TiMo (Cmmm, orthorhombic) by r²SCAN -> formation energy -0.05 eV/atom
potassium trithiostannate (K2SnS3) (P-1, triclinic) by r²SCAN+rVV10 -> formation energy -1.10 eV/atom
Ba2Au4Ga3Sn (P-4m2, tetragonal) by r²SCAN -> formation energy -0.63 eV/atom
Sc5InGa3 (P6_3/mcm, hexagonal) by r²SCAN -> formation energy -0.56 eV/atom
NbAsO4 (P-1) by r²SCAN -> formation energy -2.19 eV/atom
Cs2InF6 (P6_3mc, hexagonal) by r²SCAN -> formation energy -2.56 eV/atom
NaPu3S4 (Cmmm, orthorhombic) by r²SCAN -> formation energy -2.06 eV/atom
Sc2CrRh5B2 (P4/mbm, tetragonal) by r²SCAN -> formation energy -0.77 eV/atom
Ba2ScNpO6 (Fm-3m, cubic) by r²SCAN -> formation energy -3.47 eV/atom
Y2Mn2GeSiC (Cm, monoclinic) by r²SCAN -> formation energy -0.66 eV/atom
C18H28Cl2F10P2Pd (P-1, triclinic) by r²SCAN+rVV10 -> formation energy -0.52 eV/atom
La2MgPd3As4 (P-4m2, tetragonal) by r²SCAN -> formation energy -1.01 eV/atom
CsRbFeF6 (I-4m2, tetragonal) by r²SCAN+U -> formation energy -2.66 eV/atom
Sr2Ag4SnSb3 (P-4m2, tetragonal) by r²SCAN+rVV10 -> formation energy -0.49 eV/atom
Zr2Ir2Ga (C2/c, monoclinic) by r²SCAN -> formation energy -0.86 eV/atom
LaAgBr4 (C2/m, monoclinic) by r²SCAN+rVV10 -> formation energy -1.58 eV/atom
Sr2ZnMoO6 (C2/m, monoclinic) by r²SCAN -> formation energy -2.59 eV/atom
MnSO3·3H2O (P2_12_12_1, orthorhombic) by r²SCAN+U+rVV10 -> formation energy -1.30 eV/atom
Ca2PtZn5 (Cmcm, orthorhombic) by r²SCAN -> formation energy -0.43 eV/atom
Ni2CrSe3 (P2_1/m, monoclinic) by r²SCAN+rVV10 -> formation energy -0.43 eV/atom
CmZnAsO (P4/nmm, tetragonal) by r²SCAN -> formation energy -1.92 eV/atom
SrCaCuGe2Si (Fmmm, orthorhombic) by r²SCAN -> formation energy -0.59 eV/atom
SrCu2Ga2 (P4/nmm, tetragonal) by r²SCAN -> formation energy -0.31 eV/atom
InGaSe3 (P6_1, hexagonal) by r²SCAN+rVV10 -> formation energy -0.69 eV/atom